Computed values

Calculations on Hf3TiRh2 in P4mm (-0.75% biaxial strain in the (001) plane) with hybrid DFT (HSE06) yield a volume of 17.7 Å³ per atom.